As measured, K2SnCl6 (cubic, Fm-3m) has a density of 2.71 g/cm³. According to r2SCAN+rVV10, K2SnCl6 (potassium tin chloride) (space group R-3, rhombohedral) has a crystallographic density D_x of 2.81 g/cm³, an energy above the convex hull of competing phases of -118 meV atom⁻¹ and a cohesion energy of 3.26 eV/atom. According to r2SCAN meta-GGA, intermetallic NaHoIn8 (space group Amm2, orthorhombic) has a crystallographic density D_x of 7.29 g/cm³ and an electronic DOS g(E_F) of 0.379 per eV per atom. According to r2SCAN meta-GGA, MgTiO2(OH)2 (space group Pm, monoclinic) has a magnetization M of 0.00 μB per atom. According to strained cells' stresses (r2SCAN+rVV10), Hg2NbCl7 (mercury niobium chloride) (space group Cc, monoclinic) (temperature: 300, bands: hse06, carriers: holes, doping: 19) has a longitudinal modulus used as AMSET input of 24 GPa. At the DFT (PBEsol) level, Dy2AuAl6Si4 (space group R-3m) shows a fully quasi-harmonic average linear thermal expansivity at 300 K using the PBEsol functional of 10.2 ×10⁻⁶ K⁻¹ and a PBEsol percentage of the other modes' thermal expansion cancelled at 300 K by phonons that stiffen on expansion of 0.0 %. According to r2SCAN meta-GGA, intermetallic Ni3Zn5 (space group P4/mmm, tetragonal) has a crystallographic density D_x of 8.64 g/cm³, an energy above the convex hull of competing phases of 29 meV atom⁻¹, a cohesion energy of 2.87 eV/atom and an electronic DOS g(E_F) of 0.38 per eV per atom. According to PBEsol, Reuss's bound at 300 K, MgCu4P2 (magnesium copper phosphide) (space group P42/mnm, tetragonal) has a Reuss-averaged bulk modulus at 300 K (PBEsol) of 114.4 GPa. According to r2SCAN meta-GGA, LiSr2IrH6 (lithium strontium iridium hydride) (space group Fm-3m, cubic) has a crystallographic density D_x of 5.44 g/cm³, an energy above the convex hull of competing phases of 117 meV atom⁻¹, a cohesion energy of 3.17 eV/atom and an electronic DOS g(E_F) of 0.32 per eV per atom. According to r2SCAN+rVV10 with independent particles and HSE06's gap, where absorption reaches 1 per μm, C-type Sc2O3 (gap: HSE06, wavelength: 589, thickness: 500) (remark: 0.57 eV above the gap) has a photon energy at α = 1 × 10⁴ cm⁻¹ of 6.27 eV. At the r2SCAN meta-GGA level, Li2GeS3 (space group C2/m) shows a cell volume per atom of 20.8 Å^3/atom. At the r2SCAN+rVV10 level, Rb2InAlAs4 (space group P42/m) shows a cell volume per atom of 29.1 Å^3/atom. At the r2SCAN+rVV10 level, Zr2NCl2 (space group P-3m1, trigonal) shows a magnetization M of 0.00 μB per atom. According to r2SCAN+rVV10, from the optical spectrum, CaTeBrF (space group P4/nmm, tetragonal) has an ω_p,intra of 2.73 eV. According to r2SCAN+rVV10, averaged at 300 K, K2PtS2 (potassium platinum sulfide) (space group Immm, orthorhombic) has an average hole effective mass of 1.70 m₀. At the r2SCAN meta-GGA level, RbIr4Si3 (rubidium iridium silicide) (space group P4/mmm, tetragonal) shows an electrical resistivity of a square nanowire 8 nm wide at 300 K (r2SCAN) of 26.0 uOhm cm. According to r2SCAN+rVV10, Li3AsI (space group P63/mmc, hexagonal) has a spectral width of the transparent region above the lowest plasmon frequency of 0.43 eV, an energy width of the hyperbolic regime of 1.81 eV, a C* of 24, a L* of 53, an a* value of 22 and a CIELAB yellow-blue coordinate b* of 8. According to r2SCAN meta-GGA, NaAu2Sb (sodium gold antimonide) (space group Fm-3m, cubic) has a crystallographic density D_x of 11.02 g/cm³, a cohesion energy of 2.80 eV/atom and an electronic DOS g(E_F) of 0.265 per eV per atom. At the r2SCAN+D3 level, Lu2OH2I2 (space group R3m) shows a magnetization M of 0.00 μB per atom. At the r2SCAN+rVV10 level, ordered In0.5Ga0.5Br2 (space group Pnna, orthorhombic) shows a magnetization M of 0.00 μB per atom. At the Boltzmann equation in PET-MAD, on a structure that the potential relaxed and DFT didn't, with Na's mass set to 39.1 level, NaYO2 (space group R-3m) (temperature: 300, mass of: Na, mass: 39.1) shows a relative coherence contribution to the lattice thermal conductivity at 300 K (BTE, machine-learned potential, mass of one element modified) of 3 %, a relative contribution of four-phonon processes to the scattering of heat-carrying modes at 300 K, from the Boltzmann transport equation with a machine-learned potential and one element's atomic mass modified of 19 % and a Λ_50 at 300 K (phonon BTE, MLIP, mass of one element changed) of 8.8 nm. At the r2SCAN meta-GGA level, Al2HfO5 (aluminum hafnium oxide) (space group P2/m, monoclinic) shows a crystallographic density D_x of 4.87 g/cm³, an energy above the convex hull of competing phases of 127 meV atom⁻¹ and a cohesion energy of 6.84 eV/atom. At the r2SCAN meta-GGA level, intermetallic MgHfAl2 (space group P4/mmm, tetragonal) shows a calculated band gap of 0.00 eV. At the isotropic Eliashberg theory in PBEsol level, CaCu5-type LaCu5 (space group P6/mmm) shows a superconducting T_c within the isotropic approximation to Eliashberg theory of 0.4 K. According to r2SCAN+rVV10, K2AlF5 (potassium aluminum fluoride) (space group P4/mmm, tetragonal) has a lowest optical phonon frequency of 103 cm-1, a highest phonon frequency at Γ with the non-analytical term correction of 706 cm-1, a summed width of the hyperbolic frequency windows of 241 cm-1 and an ω_min of the polar optical modes of 103 cm-1.